In₅AlP₅Sb in Pmm2, no. 25 was studied in HSE06, where its theoretical E_g equals 1.0 eV.
Hf4SnS7Se3 in P3m1 (+2.4% uniaxial strain along [11-20]) was studied in HSE06+D3, where its theoretical E_g equals 1.2 eV.
Within PBEsol, NiO in R3m, no. 160 is found to have a theoretical E_g of 0.0 eV. When NiO (rock salt, Fm-3m) is measured, the band gap is 3.7 eV.
MgNi₄Ga₃ in R3̄m, no. 166 was studied in r²SCAN-L, where its theoretical E_g equals 0.0 eV.